Computed values

Compound & Space group & System & Theory & Formation energy [eV] \\
\hline
Au5Ag6Sn & Immm & neutral Au monovacancy (V_Au) (site 2 of 3), 36-atom supercell, referenced to the pure elements & r2SCAN & 0.85 \\